First-principles data

[HSE] MgHg3Se4 [Pm-3m, cubic]: electronic density of states near the Fermi level (within about 0.4 eV) = 0.289 states/eV per atom, arithmetic mean of the Voigt and Reuss shear moduli = 21.73 GPa, modulus of elasticity (Hill average) = 58.91 GPa, highest Γ-point phonon frequency of the simulation cell = 158.7 1/cm, isotropic Poisson ratio (VRH) = 0.356, longitudinal sound velocity v_l (polycrystalline) = 3.372 km s⁻¹
[r²SCAN] HfTi3Ir4 [Imm2, orthorhombic]: electronic density of states near the Fermi level (within about 0.4 eV) = 0.643 states/eV per atom, highest Γ-point phonon frequency of the simulation cell = 281.9 1/cm, excess enthalpy over a mechanical mixture of Cmmm TiIr and Cmmm HfIr = 25.62 meV/atom
[OFR2] Cu2GeSTe2 [Cm]: electronic density of states near the Fermi level (within about 0.4 eV) = 0.319 states/eV per atom
[LDA] NbTaV [Imma, orthorhombic]: electronic density of states near the Fermi level (within about 0.4 eV) = 1.223 states/eV per atom
[LDA] Sc4LiMg [P-1, triclinic] (remark: doubtful: the cells may differ in a second way, such as a distortion that only some of them made, so their differences needn't come from the stated change): electronic density of states near the Fermi level (within about 0.4 eV) = 1.298 states/eV per atom
[SOGGA] Ga6NPSb4 [Pmm2, orthorhombic]: electronic density of states near the Fermi level (within about 0.4 eV) = 0.115 states/eV per atom
[optB86b-vdW] niobium tetrafluoride (NbF4) [P21/c, monoclinic], on the lattice of VF4: electronic density of states near the Fermi level (within about 0.4 eV) = 0.531 states/eV per atom
[HSE] Mg4NbS5 [I4/m, tetragonal]: electronic density of states near the Fermi level (within about 0.4 eV) = 0.363 states/eV per atom
[SCAN] SnGeMo2O8 [Imm2] (remark: not the ground state): electronic density of states near the Fermi level (within about 0.4 eV) = 0.149 states/eV per atom, spin polarisation in the vicinity of the Fermi level = 97.05 %, maximum spin magnetic moment on a single atom = 1.860 μB
[HSE] Lu3S4 [C2/m, monoclinic]: electronic density of states near the Fermi level (within about 0.4 eV) = 0.198 states/eV per atom
[HSE] MgHf2N [C2/m]: electronic density of states near the Fermi level (within about 0.4 eV) = 0.374 states/eV per atom
[r²SCAN] HfV5C3N3 [P3m1, trigonal]: electronic density of states near the Fermi level (within about 0.4 eV) = 0.488 states/eV per atom
[LDA] La2W4SiGe3C2 [I4mm, tetragonal], +0.8% uniaxial strain along [110]: electronic density of states near the Fermi level (within about 0.4 eV) = 0.477 states/eV per atom
[r²SCAN] δ1-molybdenum mononitride: electronic density of states near the Fermi level (within about 0.4 eV) = 0.542 states/eV per atom
[PBEsol+SOC] Fe3CoS4 [I-42m]: electronic density of states near the Fermi level (within about 0.4 eV) = 0.427 states/eV per atom
[vdW-DF-cx] Li3Cu2 [Fmmm]: electronic density of states near the Fermi level (within about 0.4 eV) = 0.359 states/eV per atom
[GGA-PBEsol] zinc-blende indium bismuthide: electronic density of states near the Fermi level (within about 0.4 eV) = 0.134 states/eV per atom, arithmetic mean of the Voigt and Reuss shear moduli = 14.53 GPa, modulus of elasticity (Hill average) = 38.39 GPa, single-crystal elastic constant C11 = 48.18 GPa, single-crystal elastic constant C12 = 29.65 GPa, single-crystal elastic constant C44 = 19.64 GPa
[GGA-PBEsol] Fe2Sb [P4/nmm, tetragonal]: electronic density of states near the Fermi level (within about 0.4 eV) = 0.890 states/eV per atom, spin polarisation in the vicinity of the Fermi level = -25.40 %, highest Γ-point phonon frequency of the simulation cell = 286.8 1/cm, maximum spin magnetic moment on a single atom = 2.372 μB
[r²SCAN] NiWS4 [P2/c, monoclinic]: electronic density of states near the Fermi level (within about 0.4 eV) = 0.556 states/eV per atom
[OFR2] AgMg5 [P-62m]: electronic density of states near the Fermi level (within about 0.4 eV) = 0.295 states/eV per atom
[HISS] W2Mo2Si5Ge3 [I4mm, tetragonal]: electronic density of states near the Fermi level (within about 0.4 eV) = 0.064 states/eV per atom, excess enthalpy over a mechanical mixture of P4/mmm WMoGe4 and P4/mmm WMoSi4 = 20.79 meV/atom
[SCAN] CaPd2GeAs [Fmm2]: electronic density of states near the Fermi level (within about 0.4 eV) = 0.452 states/eV per atom
[HSEsol] Ti6C5 [C2/m, monoclinic]: electronic density of states near the Fermi level (within about 0.4 eV) = 0.219 states/eV per atom
[SG4] ReOs [Pmma]: electronic density of states near the Fermi level (within about 0.4 eV) = 0.654 states/eV per atom, mixing energy relative to Re and Os in the P63/mmc structure = -96.74 meV/atom
[optPBE-vdW] Ni3Au3Pd2 [C222]: electronic density of states near the Fermi level (within about 0.4 eV) = 1.361 states/eV per atom, spin polarisation in the vicinity of the Fermi level = -51.04 %, maximum spin magnetic moment on a single atom = 0.678 μB, excess enthalpy over a mechanical mixture of I4/mmm Ni3Pd and I4/mmm Au3Pd = 82.44 meV/atom
[GGA-PBEsol] CPb3 [P3m1, trigonal]: electronic density of states near the Fermi level (within about 0.4 eV) = 0.398 states/eV per atom
[GGA-PBEsol] NiMnCr4Se8 [F-43m, cubic] (remark: doubtful): electronic density of states near the Fermi level (within about 0.4 eV) = 0.397 states/eV per atom, spin polarisation in the vicinity of the Fermi level = 61.68 %, maximum spin magnetic moment on a single atom = 3.847 μB
[GGA-PBEsol] Pt3Ga [R-3m, rhombohedral]: electronic density of states near the Fermi level (within about 0.4 eV) = 0.575 states/eV per atom, highest Γ-point phonon frequency of the simulation cell = 207.8 1/cm
[HSEsol] Mg3ZnZr4Rh4 [I4mm, tetragonal]: electronic density of states near the Fermi level (within about 0.4 eV) = 0.426 states/eV per atom, excess enthalpy over a mechanical mixture of P4/nmm MgZrRh and P4/nmm ZnZrRh = 1.181 meV/atom
[WC] Nb11Os [Immm, orthorhombic]: electronic density of states near the Fermi level (within about 0.4 eV) = 1.122 states/eV per atom
[HSE] Ag3Au2Sn [C2]: electronic density of states near the Fermi level (within about 0.4 eV) = 0.225 states/eV per atom, highest Γ-point phonon frequency of the simulation cell = 145.7 1/cm, excess enthalpy over a mechanical mixture of R32 Au5Sn and R32 Ag5Sn = -32.17 meV/atom
[optB88-vdW] HfNb3Si2C6 [P3m1, trigonal], on the lattice of HfTi3Si2C6: electronic density of states near the Fermi level (within about 0.4 eV) = 0.389 states/eV per atom